Calculated properties

Task: estimate the r2SCAN result for carbon interstitial close to the amorphous Al₂O₃/amorphous InGaZn₄O₇ interface (5.7 Å into the amorphous InGaZn4O7 from interface 2, bonded to 3 O at charge +4, bonded to 1 In + 2 O at charge +2) (remark: one site in one model; one charge is only metastable; the glass itself may hold the carrier; includes a wider rearrangement of the stack; not converged with the cell's size; an unsure charge correction; its depth differs with its charge; the same calculation in HSE06 missed its lab check).
Answer: (+4/+2) charge transition level above the VBM of amorphous InGaZn₄O₇ 1.75 eV

Task: estimate the LDA result for a bilayer of SnSSe (S-Sn-Se from the bottom) on ZrS2 sliding from AbC AbC to AbC BcA stacking (sites lettered from the bottom, anions in capitals, strained to a common lattice) (remark: not checked against measurements).
Answer: peak shear stress τ_max, sliding from the AbC AbC stacking 520 MPa

Q: What does harmonic transition-state theory on rev-vdW-DF2 give for the decomposition of SiHCl₃* to SiHCl₂* + Cl* over silicon-terminated NbSi₂(101̄2) with preadsorbed fluorine (11.7 atoms/nm²) (1.53 nm² cell) (remark: this method missed its lab check on clean surfaces' barriers; the layer has a lower arrangement that the search missed; the barrier may be too high, as the path starts above the reactants' lowest state; the surface itself rearranges; counts from the reactant's rearranged layer; the top may be too high, as its layer is in a higher form than the reactant's; may include a further rebuilding of the surface)?
A: The common logarithm of the reaction probability per surface collision from the gas phase at 300 °C, layer blocking not included is -14.9.

Task: estimate the DD-r2SCAN + one-dimensional multiphonon theory with HSE06 coupling result for Au replacing Hf in HZO (HfZrO₄) (Pc) (net spin 0 μB at charge +1 and 1 μB at charge 0) (remark: the host also self-traps holes; near or past the s-wave limit, so it only shows fast capture; such values missed their lab check badly, and real capture can be far faster).
Answer: direct MPE hole capture cross section at 300 K (initial charge 0) 3.6e-14 cm²